crystal  space group  theory  result
tetragonal U2BaTe5  I4/mcm, No. 140  DFT-HSE06  calculated band gap 0.55 eV
orthorhombic Bi3B5O12  Pnma, No. 62  r2SCAN+rVV10  gap slope with pressure -30.7 meV/GPa; calculated gap slope with log volume 2.33 eV; calculated least direct gap slope with log volume 2.17 eV; hydrostatic bulk modulus 75.8 GPa
Ti4MnCo3  P4/mmm  DFT-r2SCAN  permittivity at 633 nm (ε1) 14; permittivity at 633 nm (ε2) 25
orthorhombic CoCuF5  Immm, No. 71  r2SCAN+U  distance to the next valence band of its spin 0.67 eV